DFT results

Compound  Symmetry  System  Functional  Remark  Result
Ga3Zn3Ti  R-3m  -  DFT (r2SCAN)  -  ρab (phonon-limited, 300 K) 14.64 μΩ·cm; c-axis resistivity due to electron-phonon scattering at 300 K 21.48 μΩ·cm; λep 0.307; mean free path le of conduction electrons at 300 K 11.31 nm
Cd2Ca3Sb4  C2/m  -  DFT-PBEsol  without LO-TO splitting  maximum zone-center phonon frequency (no LO-TO splitting) 191 cm-1
Hf4GeC3  Pm-3m  -  hybrid DFT (HSE06)  -  calculated bandgap 0.00 eV
magnetite (Fe3O4)  -  +3% strain along [001], no Poisson relaxation  DFT-PBEsol  doubtful  elastic strain energy 7.272 meV atom⁻¹; uniaxial stress (+ tensile, − compressive) 8.179 GPa
Ca4AsSeSCl  I-4m2  +0.5% [100] uniaxial strain  DFT (r2SCAN)  -  volume per atom 25.3 Å^3/atom
ZnAg2SiO4  Pc  (001) in-plane biaxial strain of -3%  PET-MAD-S 1.6 (machine-learned potential)  -  elastic strain energy 6.472 meV atom⁻¹; mean biaxial stress (tension positive) -2.591 GPa
AgNa2PO4  I-42m  -  r2SCAN0+SOC  -  calculated Eg (direct) 5.376 eV
SnZnSb2  I-42d  -2% [110] uniaxial strain  hybrid DFT (HSE06)  -  volume per atom 31.4 Å^3/atom
BiLi2NaBr6  R-3  (0001) in-plane biaxial strain of +1.5%  DFT (r2SCAN)  -  elastic strain energy 1.593 meV atom⁻¹; mean biaxial stress (tension positive) 0.569 GPa
Ga3Al2P2N3  R3m  -  DFT-PBEsol  -  volume per atom 14.4 Å^3/atom
AgScSrTe3  Cmcm  -  r2SCAN+D3(BJ)  -  harmonic mean of the directional hole effective masses 0.310 m_0
Al6CuAg  Fm-3m  -  DFT (LDA)  -  min. optical phonon freq. at Γ (imag. as negative) 67.05 cm-1
InAuSSe  I212121  -  SevenNet-0 (machine-learned potential)  -  volume per atom 26.5 Å^3/atom
Al2PSb  P3m1  -1.5% [11-20] uniaxial strain  PET-OMat-S (machine-learned potential)  -  elastic strain energy 1.617 meV atom⁻¹; uniaxial stress (+ tensile, − compressive) -1.379 GPa
ZnCN2  R-3m  -  DFT-PBEsol  -  isotropic shear modulus μ (Hill approximation) 32.86 GPa; Hill-averaged Young's modulus 90.55 GPa; elastic stiffness c11 157.3 GPa; elastic stiffness c12 70.97 GPa; elastic stiffness c13 86.56 GPa; elastic stiffness c33 412.6 GPa
AlCuAuHf  F-43m  keeping the HfIrCuAl lattice  hybrid DFT (HSE06)  -  calculated bandgap 0.00 eV